Calculated properties

Calculations on BaCuAsS4 [I-4, #82] with r2SCAN yield an enthalpy of formation of -0.86 eV per atom.
Calculations on BaGdO3 [R-3c, #167] with r2SCAN yield an enthalpy of formation of -2.94 eV per atom.
With SevenNet-l3i5 (machine-learned potential), we obtain for NbMo8 [I4/mmm, #139] an enthalpy of formation of -0.05 eV per atom.
With TASK, we obtain for the (1 0 0) KTlSe2 surface [I4/mcm, #140] (12.0 Å film) a theoretical energy band gap of 1.88 eV.
Calculations on the (100) surface of Ba2UCuO6 [I4/m] (5.7 Å film) with r2SCAN yield a CBM depth below vacuum of 3.44 eV.
Calculations on the (10-10) Ba2MgSn6 surface [P-3m1, #164] (12.0 Å film) with PET-MAD-S 1.6 (machine-learned potential) yield a surface energy per unit area of 0.39 J/m^2.
Calculations on Ca2MgPAs [Cmc21] with PBEsol (remark: without LO-TO splitting) yield a highest optical phonon frequency at Γ of 351 cm-1.
Calculations on Ni5Hg [Cmmm, #65] with HSE06 (remark: doubtful: the cell isn't fully relaxed) yield a mean atomic volume of 13.4 A^3/atom.